Simulation summary

| Formula | Symmetry | System | Method | Result | experimental value |
|---|---|---|---|---|---|
| AsPO2F6 | P-1 | - | HSE06+D3(BJ) | calculated smallest direct gap 7.377 eV | - |
| AlB2N3 | P-4m2 | at 4.5 GPa | GLLB-SC | calculated smallest direct gap 5.296 eV | - |
| AlInCu2S4 | I-42m | - | HISS | calculated smallest direct gap 2.439 eV; hole mass (harmonic mean over directions) 0.569 m_e; shear modulus (Hill average) 33.62 GPa; Young's modulus (Hill average) 88.41 GPa; elastic constant C11 109.9 GPa; elastic constant C12 71.68 GPa | - |
| scandium(III) phosphate | P21/c | on the lattice of ScSbO4 | r2SCAN meta-GGA | calculated smallest direct gap 3.026 eV | - |
| Al2B3N5 | I-4m2 | at 5 GPa | HSE06 hybrid DFT | calculated smallest direct gap 4.663 eV | - |
| PtZrGe | F-43m | at 3 GPa | DFT-LDA | calculated smallest direct gap 1.913 eV | - |
| ordered Mg0.2Cd0.8Te | R3m | - | HSEsol+SOC | calculated smallest direct gap 1.304 eV | - |
| BeSe | P42/mnm | +1% uniaxial strain along [001] | r2SCAN meta-GGA | calculated smallest direct gap 3.720 eV | unstrained BeSe (zincblende, F-43m): smallest direct gap = 5.5 eV (direct gap at zone centre) |